Simulation summary

tetragonal TaNbS (#129)
functional: r2SCAN meta-GGA
formation energy: -0.69 eV per atom

tetragonal Sr2HfO4 (#138)
functional: PBE0
formation energy: -3.27 eV per atom

monoclinic PtMoO4 (#15)
functional: r²SCAN+U
formation energy: -1.38 eV per atom

monoclinic TiSnO4 (#13)
functional: r²SCAN+rVV10
formation energy: -2.65 eV per atom

orthorhombic Re5CoN2 (#25)
functional: r2SCAN meta-GGA
formation energy: 0.04 eV per atom

hexagonal GeNb4S8 (#194)
functional: r²SCAN+rVV10
formation energy: -1.16 eV per atom

tetragonal LiCa6Co(SeO3)8 (#82)
functional: r²SCAN+U
formation energy: -1.89 eV per atom

rhombohedral CoAl3O6 (#146)
functional: r²SCAN+U
formation energy: -2.83 eV per atom

hexagonal GaAl3 (#194)
functional: r2SCAN meta-GGA
formation energy: 0.09 eV per atom

tetragonal KAlSi2P4 (#119)
functional: r2SCAN meta-GGA
formation energy: -0.38 eV per atom

trigonal Zr10Pb3B16 (#156)
functional: r2SCAN meta-GGA
formation energy: -0.89 eV per atom

Sn(CO3)2 (P21/c)
functional: r2SCAN meta-GGA
formation energy: -1.50 eV per atom